Simulation summary

| Compound | System | Functional | Remark | Result |
|---|---|---|---|---|
| gas-phase reaction Hf(NHtBu)(NMe2)3 → Hf(NMe2)3 + NHtBu | - | PBE0-D3(BJ) | - | initial-state Hf-N bond length for the ligand that is lost 2.039 Å; total WMBO to the leaving ligand 1.00; relaxed force constant (1/compliance constant) of the scissile bond 292 N/m; q_Bader(leaving ligand) in the reactant -0.61 e; D_e (frozen fragment geometries) 439 kJ mol⁻¹ |
| dried amorphous SiO2, with strained, exposed Si and 1.4 free OH per nm² | Si atom (in C6H15O3Si; bonded to 3 O, and to O of the surface) of reacted Si(OEt)4 (split into C6H15O3Si (on O) and C2H5O (on Si)), coverage 0.69 per nm² | r²SCAN+rVV10 | one small patch, and a learned potential made the glass; the surface is metastable, as it has a lower form; other products may be lower | min. Si-O bond distance 1.62 Å; largest bond length d(Si–O) 1.63 Å; Si–O(surf) bond length 1.64 Å; height z (z = 0 at the top heavy atom of the adsorbate-free surface) 0.9 Å |
| Ga2O3 in the amorphous phase | O atom (neighbours Ga at 1.83 Å (which has 4 O), Ga at 1.91 Å (5 O), Ga at 1.93 Å (6 O)), defect-free, quenched sample 2 | r2SCAN | not checked against measurements; a learned potential made the glass | O 1s XPS binding energy shift (initial-state approximation) referenced to the mean of all O sites in the defect-free film 0.01 eV |
| O-site N dopant in amorphous InGaZnO (In/Ga/Zn = 1/3/2) | at an O site originally bonded to Ga at 1.87 Å, In at 2.07 Å, In at 2.07 Å | r2SCAN | a learned potential made the glass; not checked against measurements, and a related check on crystals missed; one site in one model | O vacancy filling energy relative to ½N2 (q = 0 empty, q = -1 filled, E_F at the CBM, negative if exothermic) 0.84 eV; O vacancy filling energy relative to ½N2 (q = +2 empty, q = -1 filled, E_F at the CBM, negative if exothermic) -0.08 eV |
| SiO2/Si0.75Ge0.25(110) system with the in-plane lattice parameter fixed to that of Si | Ge atom (bonded to 3 Si at 2.48 to 2.64 Å and 1 Ge at 2.64 Å; 1.7 Å from the defect's centre; 6.0 Å into the Si0.75Ge0.25 from the interface) at a Si vacancy (charge -2; 4.5 Å into the Si0.75Ge0.25 from the interface) in a stack | HSE06 ΔSCF | atoms' shifts narrowly missed their lab check; one small model of the interface | Ge 2p chemical shift relative to the same atom in the absence of the defect -0.44 eV |
| bare Ir(111) surface | I atom (bonded to Hf, and to 3 Ir of the surface) of intact adsorbed HfI4, coverage 0.98 per nm² | RPBE ΔSCF on r²SCAN+rVV10 geometries | its lab check passed, but had no case like this; partly dissociated, with a bond stretched by over 18%; at best metastable, as a reacted form is lower | iodine 3d5/2 electron binding energy below the Fermi level after calibration against a single experimental peak 620.03 eV |
| Sb + Ta system (two neutral atoms in free space) | lowest electronic state found, relative to the separate atoms | scalar-relativistic LDA | not checked against measurements | potential energy of interaction with the atoms 0.4 Å apart 8160.3 eV; potential energy of interaction with the atoms 0.45 Å apart 5620.9 eV; potential energy of interaction with the atoms 0.5 Å apart 3992.4 eV; potential energy of interaction with the atoms 0.6 Å apart 2167.7 eV; potential energy of interaction with the atoms 0.7 Å apart 1237.1 eV; potential energy of interaction with the atoms 0.8 Å apart 726.0 eV |
| electron attachment to an isolated SnH2(OH)2 molecule with dissociation into neutral SnH2(OH) and the OH⁻ anion | - | r²SCAN-D4//ωB97X-D3(BJ) | not checked against measurements | minimum energy thermochemically required for the reaction at 0 K 2.17 eV |
| In + Te system (two neutral atoms in free space) | lowest electronic state found | scalar-relativistic r²SCAN | - | highest occupied molecular orbital energy at a separation of 2.4 Å -5.74 eV |
| gaseous Cu(acac)(OH2) | name: (acetylacetonato)(aqua)copper | binary-encounter-Bethe (BEB) theory on Hartree-Fock orbitals with an ωB97M-V threshold | not checked against measurements; its ionization threshold is unsure; Hartree-Fock's electronic state may differ from DFT's | total electron impact ionisation cross-section at 8 eV 0.135 Å²; total electron impact ionisation cross-section at 10 eV 0.630 Å²; total electron impact ionisation cross-section at 12 eV 1.17 Å²; total electron impact ionisation cross-section at 15 eV 2.34 Å²; total electron impact ionisation cross-section at 20 eV 5.63 Å²; total electron impact ionisation cross-section at 30 eV 11.3 Å² |
| otherwise clean (10-10)-oriented In0.25Ga0.75N surface | reaction Mg(C5H5)2(g) + NH2* → NH(MgC5H5)* + C5H6(g) (exchange with a surface group; the two bonds swap partners) at a surface Ga atom, a neighbouring N bears H, 1.39 nm² cell | rev-vdW-DF2//r²SCAN+rVV10 | not checked against measurements; one random arrangement of the alloy | reaction energy after desorption of the gaseous product, relative to the separated reactants -0.46 eV; energy of reaction from isolated reactants to adsorbed products, before any product desorbs -1.34 eV; E_des of the gaseous product 0.88 eV |
| interstitial H near the interface of amorphous HfO2 on amorphous SiO2 | 0.7 Å into the amorphous SiO2 from interface 2, bonded to 1 O at charge +1, bonded to 1 Hf at charge -1 | TASK | one site in one model; shallow levels aren't counted; its depth differs with its charge | stable charge state q at E_F = E_V (amorphous HfO2) 1 e; stable charge state at the CBM of amorphous HfO2 -1 e |